Calculated properties

## K2CdCrCl6 (P21/c)
r2SCAN+U+rVV10 results
calculated E_g^dir: 1.13 eV

## Rb2NaMgCl5 (Cmc21)
HSE06 hybrid DFT results
calculated E_g^dir: 5.88 eV
calculated E_g^SOC: 5.88 eV

## Li₄MnCl₆F (I4̄m2)
HSE06 hybrid DFT results
calculated E_g^dir: 1.54 eV

## Mg₃Zr₂TiN₆ (C2/m)
HSE06 hybrid DFT results
calculated E_g^dir: 2.04 eV
calculated E_g^SOC: 1.73 eV